Calculated properties

Task: estimate the r²SCAN result for the (10-10) surface of Cs3Rb2CuSb2 (R-3m) (9.0 Å film) (remark: doubtful: the gap is so narrow that the bands may be crossed or inverted).
Answer: theoretical energy band gap 0.11 eV